| crystal | symmetry | system | functional | remark | result |
|---|---|---|---|---|---|
| MgTiNi4 | F-43m | Cu substituting for Ni, 1 in 16 | DFT-HSE06 | - | ΔE_sub 0.36 eV |
| FHHgO | P2₁2₁2₁, no. 19 | cadmium substituting for mercury, 1 out of 8 | SCAN+rVV10 | doubtful: it includes the strain energy of another functional's geometry | ΔE_sub -2.31 eV |
| Co₂CsP₂(100) slab | I4/mmm, no. 139 | 3.6 Å slab | DFT-r2SCAN | - | theoretical band gap 0.00 eV |
| copper(I) nitrate | R3̄c, no. 167 | silver substituting for copper, 1 out of 8 | DFT-r2SCAN | - | median energy of optical excitations 1.616 eV |
| Mg2AgInS4 | Cm | (010) surface, 6.1 Å film | AM05 | - | E_vac − E_VBM 5.19 eV |
| BrHHfSe | R3m, no. 160 | 2D sheet, 2 layers thick | HSE06+D3(BJ) | - | average electron effective mass 0.38 m_e |
| Ir₅Nb₂V | Amm2, no. 38 | - | PET-OMat-S (machine-learned potential) | - | bulk elastic modulus 273 GPa |
| O₄V₂Zn | P3m1, no. 156 | neutral native oxygen interstitial, 42-atom supercell | DFT-r2SCAN | - | electronic density of states near the Fermi level (within about 0.4 eV) 0.283 states/eV per atom; spin polarisation near the Fermi level 94.26 %; total spin magnetic moment of the cell 22 μB; max. atomic spin moment m_s 1.676 μB |